{"formula": "ZnMe2 adsorbed on Si(100)-(2×1), with one Cl on each dimer atom", "case": "molecular adsorption, coverage 0.85 nm⁻²", "xc": "r2SCAN+rVV10", "remark": "at best metastable, as a reacted form is lower in r2SCAN+rVV10", "Bader net charge on the adsorbed molecule or its fragments [e]": 0.01, "vacuum energy level shift on adsorption [eV]": 0.08}
{"formula": "W(NtBu)2(NMe2)2 adsorbed on bare Ru(0001)", "case": "coverage 0.63 per nm², intact", "xc": "r2SCAN+rVV10", "remark": "partly dissociated, with a bond stretched by over 18%; at best metastable, as a reacted form is lower in r2SCAN+rVV10", "Bader net charge on the adsorbed molecule or its fragments [e]": -0.57, "adsorbate-induced work function change [eV]": -1.67}
{"formula": "CH3C(CH2)(CH3)NH2 adsorbed on the Rh(111) surface", "xc": "rev-vdW-DF2", "net adsorbate charge (Bader partitioning of the electron density) [e]": 0.03, "work function change upon adsorption at one adsorbate per 1.01 nm² [eV]": -1.23, "top harmonic vibrational frequency of the adsorbed species [1/cm]": 3365}
{"formula": "adsorbed HCO on Mo(110) with preadsorbed Cl at 5.3 atoms/nm²", "case": "surface cell area 1.12 nm²", "xc": "rev-vdW-DF2", "remark": "the layer rearranges into a higher form than its reference, and a lower one may exist", "net adsorbate charge (Bader partitioning of the electron density) [e]": -1.13, "change in work function due to adsorption [eV]": -0.03, "top harmonic vibrational frequency of the adsorbed species [1/cm]": 2955}
{"formula": "CpH adsorbed on bare Ir(111)", "case": "molecular adsorption, coverage 0.98 nm⁻²", "xc": "r2SCAN+rVV10", "Bader net charge on the adsorbed molecule or its fragments [e]": -0.13, "adsorbate-induced work function change [eV]": -1.00}
{"formula": "Et2O adsorbed on hydroxylated α-Al2O3(0001), with 15.3 bridging OH per nm²", "case": "molecular adsorption, coverage 0.73 nm⁻²", "xc": "r2SCAN+rVV10", "Bader net charge on the adsorbed molecule or its fragments [e]": 0.02, "vacuum energy level shift on adsorption [eV]": 0.07}
{"formula": "fluorine atom bound to the bare titanium(0001) surface", "case": "adsorbate density 0.84 nm^-2", "xc": "r2SCAN+rVV10", "remark": "the slab's magnetism is unchecked; the slab's magnetism is probably much exaggerated; some Bader basins are ill defined", "Bader net charge on the adsorbed molecule or its fragments [e]": -0.82}